DFT results

Al2GaIr2NiHf3 [Amm2, orthorhombic] was studied in DFT-r2SCAN, where its nearest neighbours (Ni–Al) equals 2.46 Å, its nearest neighbours (Ni–Ga) equals 2.48 Å, its nearest neighbours (Ir–Al) equals 2.72 Å and its nearest neighbours (Hf–Ir) equals 2.74 Å.
Within r²SCAN+rVV10, La3P2Te [P-3m1] is found to have a nearest neighbours (La–P) of 2.95 Å and a nearest neighbours (La–Te) of 3.29 Å.
Pr2GeBr2 [P-3m1] was studied in r²SCAN+rVV10, where its nearest neighbours (Pr–Ge) equals 3.01 Å and its nearest neighbours (Pr–Br) equals 3.06 Å.
ordered Sr0.75Ca0.25Po [Cmmm, orthorhombic] was studied in r²SCAN+rVV10, where its nearest neighbours (Ca–Po) equals 3.31 Å and its nearest neighbours (Sr–Po) equals 3.37 Å.
Within DFT-r2SCAN, Ga3LaGe [Cmcm, orthorhombic] is found to have a nearest neighbours (Ga–Ge) of 2.52 Å, a nearest neighbours (Ga–Ga) of 2.59 Å and a nearest neighbours (La–Ge) of 3.17 Å.
Within DFT-r2SCAN, PbK2O2 [P-1, triclinic] is found to have a nearest neighbours (Pb–O) of 2.11 Å and a nearest neighbours (K–O) of 2.65 Å.
Within r²SCAN+rVV10, CsRbInBr3 [Cmmm] is found to have a nearest neighbours (In–Br) of 3.03 Å, a nearest neighbours (Rb–Br) of 3.56 Å and a nearest neighbours (Cs–Br) of 3.59 Å.
Within DFT-r2SCAN, IrMg2Si2 [C2/m, monoclinic] is found to have a nearest neighbours (Si–Si) of 2.35 Å, a nearest neighbours (Ir–Si) of 2.36 Å and a nearest neighbours (Mg–Si) of 2.77 Å.
Within DFT-r2SCAN, CuPt12Co6 [R-3, rhombohedral] is found to have a nearest neighbours (Co–Pt) of 2.62 Å and a nearest neighbours (Pt–Cu) of 2.74 Å.
Within DFT-r2SCAN, ZnRhYLa [F-43m, cubic] is found to have a nearest neighbours (La–Rh) of 3.10 Å, a nearest neighbours (La–Zn) of 3.10 Å and a nearest neighbours (Y–Rh) of 3.10 Å.
Within DFT-r2SCAN, CdAg2Na2Cl6 [C2/m, monoclinic] is found to have a nearest neighbours (Cd–Cl) of 2.59 Å, a nearest neighbours (Ag–Cl) of 2.69 Å and a nearest neighbours (Na–Cl) of 2.76 Å.
AuLa4Te2Se [P2/m, monoclinic] was studied in r²SCAN+rVV10, where its nearest neighbours (La–Au) equals 3.03 Å, its nearest neighbours (La–Se) equals 3.07 Å and its nearest neighbours (La–Te) equals 3.23 Å.
OsAcSi2 [P21/m, monoclinic] was studied in DFT-r2SCAN, where its nearest neighbours (Os–Si) equals 2.43 Å and its nearest neighbours (Ac–Si) equals 3.09 Å.
Within DFT-r2SCAN, NaCu4O9P2Cl [P21/c, monoclinic] is found to have a nearest neighbours (P–O) of 1.52 Å, a nearest neighbours (Cu–O) of 1.83 Å, a nearest neighbours (Na–O) of 2.26 Å and a nearest neighbours (Cu–Cl) of 2.41 Å.
Within DFT-r2SCAN, Cu3BiSr2O6 [P4/mmm, tetragonal] is found to have a nearest neighbours (Cu–O) of 1.79 Å, a nearest neighbours (Bi–O) of 2.49 Å and a nearest neighbours (Sr–O) of 2.74 Å.
Within DFT-r2SCAN, Na2Te4O9 [P-1, triclinic] is found to have a nearest neighbours (Te–O) of 1.82 Å and a nearest neighbours (Na–O) of 2.31 Å.